CaTa2O6 (No. 62), (100) surface, terminated by 2 O over Ca
functional: r²SCAN
surface energy: 1.52 J/m2

Ba2As2S5 (No. 29), (210) surface, terminated by a half layer of As2S10 over AsS
functional: r2SCAN+rVV10
surface energy: 0.54 J/m2

C3H8Cl5N2NaO2Os (No. 2), (100) surface, terminated by Cl (out of H2ClO) over H2O (out of H2ClO) and Cl
functional: r2SCAN+rVV10
surface energy: 0.26 J/m2

kermesite (Sb2OS2) (P-1), (10-1) surface, ending in S over S and 2 Sb
functional: r2SCAN+rVV10
surface energy: 0.21 J/m2

Ba6BiSe4 (No. 63), (001) surface, terminated by a half layer of BaBi over Ba
functional: r2SCAN+rVV10
surface energy: 0.57 J/m2

AgMg2InSe4 (No. 121), (001) surface, terminated by a half layer of Mg over 2 Se
functional: r2SCAN+rVV10
surface energy: 0.80 J/m2

zavaritskite (BiOF), (101) surface, terminated by Bi over O
functional: r²SCAN
surface energy: 0.62 J/m2

cubic LaAlO3 (No. 221), (210) surface, terminated by a half layer of LaO over AlO2
functional: r²SCAN
surface energy: 1.71 J/m2

BiInO3 (Pna21), (100) surface, ending in O over O and Bi
functional: r²SCAN
surface energy: 0.93 J/m2

CaMgAu (Pnma), (001) surface, ending in Ca over Au
functional: r²SCAN
surface energy: 0.85 J/m2

Cu4Mo5O17 (P-1), (100) surface, ending in half a plane of O over O, half a plane of O and O
functional: r²SCAN
surface energy: 0.36 J/m2

Sc2Ni2Sn (No. 127), (100) surface, terminated by Sc over Ni
functional: r²SCAN
surface energy: 1.54 J/m2